Computed values

According to rev-vdW-DF2, the bond scission of adsorbed SiH2OH that gives SiHOH* and H* on molybdenum (321) (remark: this method missed its lab check) has an E_a from the adsorbed reactant of 0.07 eV.
At the optB88-vdW//rev-vdW-DF2 level, surface decomposition of CH2OH* to CHOH* + H* on the Si termination of tetragonal-phase WSi2(112) (remark: the same calculation in rev-vdW-DF2 missed its lab check) shows an E_a from the adsorbed reactant of 1.62 eV.
According to RPBE//rev-vdW-DF2, CH3CH2CH2CH* → CH3CH2CH2C* + H* on the Si-terminated Mo3Si(110) surface has an E_a from the adsorbed reactant of 0.48 eV.
At the optB88-vdW//rev-vdW-DF2 level, the Ni(CO)4* fragmentation step giving Ni(CO)3* + CO* on a NiSi(111) slab with an Ni/Si mixed termination (remark: the same calculation in rev-vdW-DF2 missed its lab check) shows an E_a from the adsorbed reactant of 0.26 eV and an E_TS − E(gas-phase reactant) of -0.82 eV.
At the RPBE//rev-vdW-DF2 level, CHCHCCHCH* → CHCHC* + C2H2* over the Si-terminated (011) facet of PtSi (b < a < c) shows an E_a from the adsorbed reactant of 2.75 eV.
According to optB88-vdW//rev-vdW-DF2, AlH(N(CH3)3)* decomposition to AlH* and N(CH3)3* over Ir(111) (remark: the same calculation in rev-vdW-DF2 missed its lab check; a bond is so stretched that an adsorbate may be little more than its pieces; the barrier may be far too high, as the path may not begin at the reactant's lowest pose) has an E_a from the adsorbed reactant of 1.28 eV.
According to r2SCAN+rVV10//rev-vdW-DF2, the reaction Co(CH2CHCH2)(CO)* → Co(CH2CHCH2)* + CO* on Si-terminated CoSi2(111) (remark: the same calculation in rev-vdW-DF2 missed its lab check) has an E_a from the adsorbed reactant of 0.38 eV.
According to rev-vdW-DF2, the AlH(CH3)F* fragmentation step giving AlHF* + CH3* on an IrAl(110) slab with an Al/Ir mixed termination (remark: this method missed its lab check; a bond is so stretched that an adsorbate may be little more than its pieces) has an E_a from the adsorbed reactant of 0.95 eV.
According to optB88-vdW//rev-vdW-DF2, surface decomposition of C2H2* to CHC* + H* on the Si termination of tetragonal-phase MoSi2(112) (remark: the same calculation in rev-vdW-DF2 missed its lab check) has an E_a from the adsorbed reactant of 0.99 eV and an E_TS − E(gas-phase reactant) of -1.25 eV.
According to rev-vdW-DF2, the reaction Ni(CO)2* → Ni(CO)* + CO* on Ni-terminated δ-Ni2Si(100) (axes b < a < c) (remark: this method missed its lab check) has an E_a from the adsorbed reactant of 0.15 eV.
At the RPBE//rev-vdW-DF2 level, the surface reaction SiF3I* → SiF2I* + F* on the Si-terminated IrSi(011) surface (axes b < a < c) (remark: the path may rise further; only an estimate, as no saddle converged; further bonds break past the saddle; the reactant is unbound in this method, so this means little) shows an E_a from the adsorbed reactant of 0.69 eV.
At the RPBE//rev-vdW-DF2 level, the reaction Al(CH3CH(CH2)CH3)(acac)* → Al(CH3CH(CH2)CH3)* + acac* on Al-terminated θ-CuAl2(001) (acac: acetylacetonate) (remark: DFT didn't follow the whole path) shows an E_a from the adsorbed reactant of 1.03 eV.